Simulation summary

Crystal & Space group & Case & Functional & Result \\
\hline
AuNi$_{5}$ & #123 & - & PBEsol+DMFT & maximum long-time d-shell magnetic moment in the paramagnetic phase 0.378 μB; maximum instantaneous local moment of a d shell 1.041 μB; mass enhancement factor 2.525 \\
ordered AgBr$_{0.2}$I$_{0.8}$ & #139 & at the lattice parameters of Na$_{5}$BrI$_{4}$ & rSCAN & computed electronic band gap 1.33 eV \\
AlIrLi$_{2}$O$_{4}$ & #10 & (100) plane strained biaxially by +2%, remaining dimensions unchanged & vdW-DF-cx & computed direct band gap 1.634 eV \\
MoCrN & P4/nmm & - & HSE06 hybrid DFT & K$_{0}$ 342 GPa \\